Computed values

We ran transition-state theory on r²SCAN+rVV10 (no better than guessing on published processes) on the initial uptake of tricarbonyl(1,3-cyclohexadiene)ruthenium with no inhibitor on uncovered Ru(0001) compared with hydroxyl-covered monoclinic ZrO2(-111), bridging OH density 4.5 nm⁻² (precursor at 10 Pa) (remark: this method missed its lab check on sticking probabilities; first steps on ideal surfaces, not a film's selectivity; the limits are for a further step that takes 1 s or no time; this approach missed its lab check on selectivity; uptake on Ru(0001) may be too high) and found that its lower limit of log10 of the uptake rate on Ru(0001) over that on ZrO2 (150 °C) is 7.5, its lower limit of log10 of the uptake rate on Ru(0001) over that on ZrO2 (250 °C) is 7.5, its lower limit of log10 of the uptake rate on Ru(0001) over that on ZrO2 (350 °C) is 7.4, its upper limit of log10 of the uptake rate on Ru(0001) over that on ZrO2 (150 °C) is 11.8, its upper limit of log10 of the uptake rate on Ru(0001) over that on ZrO2 (250 °C) is 10.6 and its upper limit of log10 of the uptake rate on Ru(0001) over that on ZrO2 (350 °C) is 9.8.